silicon (#227), cleavage along a (111) plane decorated with Li interstitials, 1.95 Li atoms/nm² (1 per 4 primitive surface cells), charge-neutral supercell, cleaved between atomic layers 2.36 Å apart, Li on the relaxed cleavage surface by r2SCAN (remark: may depend on the slab's thickness; may be a surface state) → energy to raise an electron from the highest filled state to the vacuum level at the face with Li 3.51 eV